First-principles data

Compound; Symmetry; Case; Functional; Remark; Result
trigonal Sr3Ta2TiO9 (strontium tantalum titanium oxide); No. 164; neutral Sr monovacancy (site 2 of 2), 30-atom host supercell; PBEsol+U; -; D(E) averaged from about 0.4 eV below to about 0.4 eV above E_F 0.195 states/eV per atom
tetragonal Zr2Pd2Cu2GaAl; No. 115; neutral antisite Ga on the Al sublattice, 32-atom host supercell; DFT (PBEsol); -; D(E) averaged from about 0.4 eV below to about 0.4 eV above E_F 0.409 states/eV per atom
rhombohedral KLi6TaO6 (potassium lithium tantalum oxide); No. 166; neutral Ta monovacancy, 56-atom host supercell; rev-vdW-DF2; -; "net spin magnetisation per cell 5.001 μ_B; maximum site-projected spin moment 0.572 μ_B"
monoclinic Zr2TiGeO8; No. 3; Sb incorporated on the Ge sublattice, sublattice concentration 1/4; hybrid DFT (HSE06); doubtful: two programs disagree under PBEsol; ΔE_sub 1.92 eV
monoclinic Ir2In5 intermetallic; No. 15; -; DFT (PBEsol); without LO-TO splitting; highest-frequency Γ mode without LO–TO splitting 224 cm⁻¹
hexagonal Au2SnBi intermetallic; No. 187; Si incorporated on the Bi sublattice, sublattice concentration 1/8; BEEF-vdW; doubtful: it includes the strain energy of another functional's geometry; ΔE_sub 0.55 eV
HgP2; Pna21; (100) surface, 19.6 Å film; DFT (PBEsol); -; EA 3.63 eV
monoclinic Sn4SSe7; No. 8; isolated sheet, 2L; HSE06+D3(BJ); doubtful; EA 5.06 eV